Simulation summary

[r2SCAN] Nb3ScSe6 (P63/mcm): hole mass (in the ab plane) = 0.40 m_e, hole mass (along c) = 0.42 m_e
[r2SCAN] CoIn8La2 (P4/mmm): bulk modulus = 59 GPa